DFT results

formula, symmetry, system, theory, shortest Br-Si interatomic distance [Å], shortest Br-Rh interatomic distance [Å], Br offset from the closest perfect-lattice Rh position (a vacancy) [Å]
RhSi, Pnma, "Br trapped at a vacancy of Rh, Br next to 6 Si and 1 Rh", r2SCAN meta-GGA, 2.37, 2.46, 0.62